First-principles data

Ni3HfO5 in Pmn21, #31 by r²SCAN+U → crystallographic density D_x 6.61 g/cm^3, energy relative to competing phases 251 meV/atom
LiTa3N4 in Pmma, (001) surface by r2SCAN → WF 3.80 eV
LaCu3Sb2 in P6/mmm by r²SCAN+rVV10 → theoretical E_g 0.00 eV
L10 VPt by r2SCAN → crystallographic density D_x 14.38 g/cm^3, energy of cohesion 5.81 eV atom⁻¹, DOS(E_F) 0.645 per eV per atom
La3Mg3PtGe2 in P-62m, #189 by r2SCAN → magnetic moment per atom 0.00 μ_B/atom
ScZr3N5 in P21/m, no spin by r2SCAN → crystallographic density D_x 5.49 g/cm^3, energy of cohesion 6.80 eV atom⁻¹
Co2RuBe3 in C2/m, #12, (110) slab by r2SCAN → surface energy 2.51 J/m²
NiPd2CuAu4 in P4/mmm, #123, double counting: fixed, bands: pbesol, kelvin: 600 by PBEsol+DMFT at 600 K with a fixed double counting → percentage of magnetic-ion-derived states at the poorer edge of the DMFT gap E_g, reported as 0 if E_g is zero or set by a wide band 0.00 %
SrCuScF6 in P321, #150 by r2SCAN → cell volume per atom 14.1 Å³/atom
La4GdO7 in R-3m, #166 by r2SCAN → theoretical E_g 0.00 eV
La2Ga2O3 in P-3m1, #164, without spin polarization by r2SCAN → crystallographic density D_x 6.42 g/cm^3, energy of cohesion 5.56 eV atom⁻¹, DOS(E_F) 0.116 per eV per atom
BaZrSnO5 in Cm by r2SCAN → theoretical E_g 2.85 eV
Tl2MgSnTe4 in I-42m by QSGW with the vertex → vertex-corrected QSGW band gap 1.32 eV, E_g^dir (QSGW + vertex) 1.36 eV
Ge2Se5 in I41/acd by r²SCAN+rVV10 → magnetic moment per atom 0.00 μ_B/atom
SrAu4S3 in P21/m, #11 by PET-MAD, harmonic, on a structure that the potential relaxed and DFT didn't → lowest Γ-point optical phonon frequency from a machine-learned potential (negative if imaginary) 5 cm-1, ω_max(Γ) (MLIP, no LO-TO splitting) 414 cm-1, lowest phonon frequency at cell-doubling wavevectors from a machine-learning potential (negative if imaginary) 3 cm-1, frequency of the most unstable phonon mode with a machine-learned interatomic potential (negative, or 0 if all modes are stable) 0 cm-1, highest phonon wavenumber calculated with a machine-learning force field 414 cm-1, average vibrational frequency calculated with a machine-learned force field 151 cm-1
Li6Mn2O5F3 in Cc, #9 by HSE06 → maximum local moment m_max 3.26 μB, saturation magnetisation μ_0M_s 0.00 T, lowest energy among non-FM spin configurations, referenced to FM -15 meV per magnetic atom
KFe3O5 in R3 by r²SCAN+U → maximum local moment m_max 3.70 μB, saturation magnetisation μ_0M_s 0.00 T, lowest energy among non-FM spin configurations, referenced to FM -262.4 meV per magnetic atom
W2MoN5 in Pc, #7 by r2SCAN → cell volume per atom 11.2 Å³/atom
NiRhAl2 in P4/mmm, #123, (103) slab, without spin polarization by r2SCAN → surface energy 2.06 J/m²
CaI2 in P42/mnm, #136 by r2SCAN → crystallographic density D_x 3.80 g/cm^3, energy relative to competing phases 40 meV/atom, energy of cohesion 3.36 eV atom⁻¹; vs expt.: CaI2 (P-3m1): cohesive energy = 3.18 eV per atom (heats of formation); CaI2 (hexagonal, P-3m1): density = 3.96 g/cm³
LiPdAg4 in C2/m by r2SCAN → magnetic moment per atom 0.00 μ_B/atom
KNi2O4 in P21/m, #11 by r²SCANh → formation energy -1.30 eV atom⁻¹
Mn2Be14Al3 in P-6m2, #187 by r2SCAN → magnetic moment per atom 0.00 μ_B/atom
TaBeB in P42mc, #105 by r2SCAN → cell volume per atom 9.9 Å³/atom